Computed values

When WMoO6 in P4mm (-1.6% biaxial strain in the (001) plane) is calculated with PET-OMat-S (machine-learned potential), the lowest zone-centre optic mode frequency (negative when imaginary) is -107.3 cm⁻¹. When ScBi₂RuO₆ in R3 is calculated with SevenNet-0 (machine-learned potential), the lowest zone-centre optic mode frequency (negative when imaginary) is 66.34 cm⁻¹.